Q: What does GW (G0W0@HSE06) give for ordered Sn0.5Ge0.5S0.5Te0.5 in No. 160 (+1.6% isotropic strain within the (0001) plane) (remark: doubtful: the gap is so narrow that the bands may be crossed or inverted)?
A: The theoretical smallest direct gap is 0.110 eV.

Task: estimate the HSE06 result for beryllium zinc sulfide (BeZnS2) in No. 160 (-0.8% isotropic strain within the (0001) plane).
Answer: theoretical smallest direct gap 4.497 eV